First-principles data

r²SCAN gives the (100) surface of AgFeS2 (I-42d) an E_vac − E_VBM of 5.98 eV.

r²SCAN gives the (001) surface of Y₂Ru₅Ga₉ (I4/mmm) a surface energy σ of 1.61 J/m².